Computed values

With LAK, we obtain for substitutional H at the O site in orthorhombic Hf0.5Zr0.5O2 between TiN(111) electrodes with an excess of 5.6 O per nm² (1.2 Å from the electrode's outer plane at interface 2, at a site bonded to 3 Ti + 1 Zr, 6.3×10¹³ per cm²) (remark: one site in one model; not checked against measurements) a defect formation energy, EF set by the metal electrode, μ from the total energies of the H2 and O2 molecules of 5.29 eV.